Computed values

CdHg3Ge2Si2P8 (C2), on the lattice of CdHg3Sn2Si2P8 / vdW-DF-cx / theoretical band gap 0.00 eV
InGa2BP4 (R3m), on the lattice of InGa2BAs4 / r2SCAN / theoretical band gap 0.27 eV
Ba2SnTiO6 (Fm-3m), -1.5% uniaxial strain along [110] / HSE06 / theoretical band gap 4.61 eV
CdZn2O3 (I-4m2), on the lattice of MgZn2O3 / HSE06@PBE / theoretical band gap 1.76 eV
Sc3FeS6 (R-3) / HSE06 (remark: doubtful: the run may have ended in a false, metastable or unconverged electronic or spin state) / theoretical band gap 0.00 eV
Ag5PdAl9 (R3), ε_biax = +1.2% in the (10-10) plane / HSE06 / theoretical band gap 0.00 eV
C6Cl4Se6Ru2 (C2/m), pressurized to 2 GPa / DD-RSH-CAM / theoretical band gap 2.76 eV
In4Al2NAs5 (P3m1), ε_biax = -2% in the (0001) plane / HSE06 / theoretical band gap 0.00 eV
CsK2MnO4 (I-42m) / r2SCAN / theoretical band gap 2.02 eV
Mo3S4Te2 (P3m1) / HSEsol / theoretical band gap 0.00 eV
YLuN2 (P-3m1), +2.4% biaxial strain in the (0001) plane / r2SCAN / theoretical band gap 0.40 eV
Rb2K2AgAuAs2 (Pm), with the lattice vectors of Rb2K2AgAuP2 / PBEsol / theoretical band gap 1.01 eV
Mg2CoZn3 (R-3m) / HSE06 / theoretical band gap 0.00 eV
B3 MgS / HSE06 / theoretical band gap 4.52 eV
Al6NP4As (P3m1), at 6 GPa / M06-SX / theoretical band gap 1.23 eV
PdNiAu6 (I4/mmm) / LDA / theoretical band gap 0.00 eV